formula & case & functional & remark & vertical ionisation energy (VIE) [eV] & adiabatic ionization potential [eV] \\
\hline
gaseous SiCl2I2 & name: dichlorodiiodosilane & PBE0-D3(BJ)//ωB97X-D3(BJ) & - & 9.46 & 9.29 \\
gaseous NiS & name: nickel monosulfide & ωB97M-V//ωB97X-D3(BJ) & not checked against measurements & 8.59 & 8.55 \\